With DFT (PBEsol), we obtain for orthorhombic ZnInNO [Pca2_1, No. 29] a threshold energy for strong absorption (10 per micrometer) of 1.849 eV, a R at 589 nm of 19.37 %, a n(589 nm) of 2.408, an imaginary refractive index (589 nm) of 0.576, a n(193 nm) of 1.853 and an imaginary refractive index (193 nm) of 1.199. Calculations on triclinic ordered KAlSe0.5S1.5 [P1, No. 1] with r2SCAN meta-GGA yield a threshold energy for strong absorption (10 per micrometer) of 4.816 eV, a R at 589 nm of 11.50 %, a n(589 nm) of 2.026, an imaginary refractive index (589 nm) of 0.000, a n(193 nm) of 2.550 and an imaginary refractive index (193 nm) of 1.223. Calculations on monoclinic SrIn2O4 [P2_1/m, No. 11] with GW (G₀W₀@HSE06) yield a threshold energy for strong absorption (10 per micrometer) of 5.011 eV, a R at 589 nm of 9.015 %, a n(589 nm) of 1.858, an imaginary refractive index (589 nm) of 0.000, a n(193 nm) of 2.118 and an imaginary refractive index (193 nm) of 0.392. With r2SCAN meta-GGA, we obtain for VGeO4 [I41md] a threshold energy for strong absorption (10 per micrometer) of 2.390 eV, an imaginary refractive index (589 nm) of 0.142 and a n(193 nm) of 2.323. With r2SCAN meta-GGA, we obtain for monoclinic KAlS2 [C2/c, No. 15] a threshold energy for strong absorption (10 per micrometer) of 5.058 eV, a R at 589 nm of 10.95 %, a n(589 nm) of 1.989, an imaginary refractive index (589 nm) of 0.000, a n(193 nm) of 2.644 and an imaginary refractive index (193 nm) of 1.150. Calculations on triclinic BiSb7O14 [P1, No. 1] with HSE06 hybrid DFT yield a threshold energy for strong absorption (10 per micrometer) of 4.078 eV, a R at 589 nm of 14.50 %, a n(589 nm) of 2.230, an imaginary refractive index (589 nm) of 0.000, a n(193 nm) of 2.379 and an imaginary refractive index (193 nm) of 1.174. Calculations on triclinic Y5BiSc2O12 [P1, No. 1] with r2SCAN meta-GGA yield a threshold energy for strong absorption (10 per micrometer) of 4.295 eV, a R at 589 nm of 12.83 %, a n(589 nm) of 2.116, an imaginary refractive index (589 nm) of 0.000, a n(193 nm) of 2.614 and an imaginary refractive index (193 nm) of 1.101. Calculations on Ga incorporated on the Cu sublattice in tetragonal FrCuF3 [I4/mcm, No. 140] (1/6 substitution) with DFT (PBEsol) yield a threshold energy for strong absorption (10 per micrometer) of 0.337 eV, a R at 589 nm of 2.164 %, a n(589 nm) of 1.345, an imaginary refractive index (589 nm) of 0.001, a n(193 nm) of 1.826 and an imaginary refractive index (193 nm) of 0.291. With HSE06 hybrid DFT, we obtain for orthorhombic Ca4BiTe2Br [Cccm, No. 66] a threshold energy for strong absorption (10 per micrometer) of 2.567 eV, a R at 589 nm of 23.93 %, a n(589 nm) of 2.906, an imaginary refractive index (589 nm) of 0.154, a n(193 nm) of 1.831 and an imaginary refractive index (193 nm) of 1.905. Calculations on Li4HfTi3Rh4Pb4 [P-43m] with ωB97X yield a threshold energy for strong absorption (10 per micrometer) of 5.671 eV, a R at 589 nm of 27.09 %, a n(589 nm) of 3.171, an imaginary refractive index (589 nm) of 0.000, a n(193 nm) of 4.723 and an imaginary refractive index (193 nm) of 3.201. With SCAN, we obtain for cubic BeHg3S4 [P-43m, No. 215] a threshold energy for strong absorption (10 per micrometer) of 2.269 eV, a R at 589 nm of 27.13 %, a n(589 nm) of 3.125, an imaginary refractive index (589 nm) of 0.373, a n(193 nm) of 2.256 and an imaginary refractive index (193 nm) of 1.503. Calculations on rhombohedral CeGaO3 [R-3c, No. 167] with r2SCAN meta-GGA yield a threshold energy for strong absorption (10 per micrometer) of 4.844 eV, a R at 589 nm of 13.34 %, a n(589 nm) of 2.151, an imaginary refractive index (589 nm) of 0.013, a n(193 nm) of 2.406 and an imaginary refractive index (193 nm) of 0.582. With r2SCAN meta-GGA, we obtain for orthorhombic MgAg2SiS4 [Fmm2, No. 42] a threshold energy for strong absorption (10 per micrometer) of 3.541 eV, a R at 589 nm of 19.16 %, a n(589 nm) of 2.557, an imaginary refractive index (589 nm) of 0.025, a n(193 nm) of 2.366 and an imaginary refractive index (193 nm) of 1.384. Calculations on M'-YTaO4 with evGW@r²SCAN yield a threshold energy for strong absorption (10 per micrometer) of 7.205 eV, a R at 589 nm of 10.91 %, a n(589 nm) of 1.987, an imaginary refractive index (589 nm) of 0.000, a n(193 nm) of 2.396 and an imaginary refractive index (193 nm) of 0.000. With TASK, we obtain for As substituting for N in AgH4WNS4 [I-4] (1 in 4) a threshold energy for strong absorption (10 per micrometer) of 2.481 eV, a R at 589 nm of 21.49 %, a n(589 nm) of 2.729, an imaginary refractive index (589 nm) of 0.000, a n(193 nm) of 1.940 and an imaginary refractive index (193 nm) of 1.224. Calculations on monoclinic CaMgSn2P4O16 [C2/m, No. 12] with r2SCAN meta-GGA yield a threshold energy for strong absorption (10 per micrometer) of 5.580 eV, a R at 589 nm of 6.740 %, a n(589 nm) of 1.701, an imaginary refractive index (589 nm) of 0.000, a n(193 nm) of 1.866 and an imaginary refractive index (193 nm) of 0.243. Calculations on SrY2F8 [C2/m] with DFT (PBEsol) yield a threshold energy for strong absorption (10 per micrometer) of 8.311 eV, a R at 589 nm of 5.668 %, a n(589 nm) of 1.625, an imaginary refractive index (589 nm) of 0.000, a n(193 nm) of 1.806 and an imaginary refractive index (193 nm) of 0.000. Calculations on monoclinic MgAs3P [Pc, No. 7] with r²SCAN+rVV10 yield a threshold energy for strong absorption (10 per micrometer) of 1.969 eV, a R at 589 nm of 36.07 %, a n(589 nm) of 3.927, an imaginary refractive index (589 nm) of 0.544, a n(193 nm) of 1.690 and an imaginary refractive index (193 nm) of 2.579. With r²SCAN+rVV10, we obtain for Cd2Zn2Hg2S3Se3 [Cm] a threshold energy for strong absorption (10 per micrometer) of 2.416 eV, a R at 589 nm of 23.19 %, a n(589 nm) of 2.817, an imaginary refractive index (589 nm) of 0.316, a n(193 nm) of 1.934 and an imaginary refractive index (193 nm) of 1.910. Calculations on monoclinic Au2SiO3 [Cc, No. 9] with evGW0@PBEsol yield a threshold energy for strong absorption (10 per micrometer) of 4.107 eV, a R at 589 nm of 14.37 %, a n(589 nm) of 2.221, an imaginary refractive index (589 nm) of 0.000, a n(193 nm) of 1.964 and an imaginary refractive index (193 nm) of 0.989. With r2SCAN meta-GGA, we obtain for orthorhombic RaAg2SiS4 [I222, No. 23] a threshold energy for strong absorption (10 per micrometer) of 3.346 eV, a R at 589 nm of 19.10 %, a n(589 nm) of 2.553, an imaginary refractive index (589 nm) of 0.007, a n(193 nm) of 2.284 and an imaginary refractive index (193 nm) of 1.381. With HLE16, we obtain for orthorhombic Cu2GeSe3 [Cmc2_1, No. 36] a threshold energy for strong absorption (10 per micrometer) of 1.071 eV, a R at 589 nm of 30.18 %, a n(589 nm) of 2.776, an imaginary refractive index (589 nm) of 1.283, a n(193 nm) of 2.161 and an imaginary refractive index (193 nm) of 1.162. With DFT (PBEsol), we obtain for rhombohedral CdSnO3 [R-3c, No. 167] a threshold energy for strong absorption (10 per micrometer) of 2.871 eV, a R at 589 nm of 17.55 %, a n(589 nm) of 2.410, an imaginary refractive index (589 nm) of 0.253, a n(193 nm) of 2.099 and an imaginary refractive index (193 nm) of 0.932. With GW (G₀W₀@r²SCAN), we obtain for orthorhombic ordered In0.2Al0.4Ga0.4Sb [Imm2, No. 44] a threshold energy for strong absorption (10 per micrometer) of 2.226 eV, a R at 589 nm of 37.24 %, a n(589 nm) of 4.098, an imaginary refractive index (589 nm) of 0.359, a n(193 nm) of 0.992 and an imaginary refractive index (193 nm) of 2.569.